MgSiO3 post-perovskite, [010], [100] shear strain component = +1.12% by LDA -> ΔE vs. the undeformed cell 0.285 meV/atom, tangential stress 1.006 GPa